Simulation summary

| compound | case | functional | effective coordination number (ECN) of Al | mean Al bond length [Å] | effective coordination number (ECN) of Hf | mean Hf bond length [Å] | effective coordination number (ECN) of O | mean O bond length [Å] |
|---|---|---|---|---|---|---|---|---|
| polar orthorhombic (Pca21) HfO2 with Al on 6.25% of the cation sites and compensating vacancies on 1.56% of the O sites | clamped to the polar phase's (111) plane at 0% biaxial strain, in its own lowest orientation, one quasi-random Hf30Al2O63 cell | r2SCAN+rVV10 | 5.0 | 1.901 | 6.6 | 2.122 | 3.3 | 2.106 |